- low-density non-crystalline InGaZnO4 (mass density 4.75 g/cm³), O atom (bonded to 1 Ga and 2 Zn; to 1 In, 1 Ga and 2 Zn without the defect; 3.61 Å from the defect) at interstitial H (charge -1; as a hydroxyl; nearest metals Ga at 2.3 Å, Zn at 2.5 Å, Ga at 2.7 Å, Ga at 2.8 Å and Zn at 3.0 Å): DFT (r2SCAN) (remark: such values missed their lab check; a learned potential made the glass; it may ionize in a larger cell; metals trap two of the electrons, and in HSE06 such forms are almost never as stable as charge +1; includes a lasting rearrangement of the glass) nuclear quadrupole coupling constant C_Q of ¹⁷O 3.04 MHz, asymmetry parameter η of the electric field gradient tensor 0.72